Calculated properties

At the r2SCAN level, a Zn atom (neighbours O at 1.96, 2.08 and 2.12 Å; H at 1.62 Å; nearest metal Zn at 2.88 Å; 1.62 Å from the defect) at an O vacancy holding one H (charge -1; as H on metal; the missing O was bonded to 1 In, 1 Ga and 1 Zn; nearest metals Ga at 1.4 Å, In at 1.7 Å, Zn at 2.2 Å, Zn at 3.3 Å and In at 3.5 Å) in amorphous InGaZnO4 (remark: such values missed their lab check; a learned potential made the glass; metals trap two of the electrons, and in HSE06 such forms are almost never as stable as charge +1) shows a ⁶⁷Zn NQCC (C_Q) of 21.3 MHz and an EFG asymmetry parameter η of 0.12.